Calculated properties

a study of an altermagnet's splitting in HSE06 (with r2SCAN's k-mesh correction) predicts that NiMnCl4 [Fdd2] (remark: from a coarse k-mesh) has a HSE06-calculated average altermagnetic (AM) splitting of opposite-spin bands of 0.093 eV.

DFT (r2SCAN) gives CsLaHfO4 [P4/nmm] a cell volume per atom of 17.4 A^3/atom.